Computed values

We ran DFT (r2SCAN) on a dilute Ga solute in orthorhombic Co6Ge2Si [Amm2, orthorhombic] and found that its E_sol(Ga_Ge) is -0.34 eV, its Ge-site substitutional solution enthalpy of Ga at solute saturation is 0.03 eV and its Ga_Ge defect relaxation volume ΔV_rel is 0.5 Å3.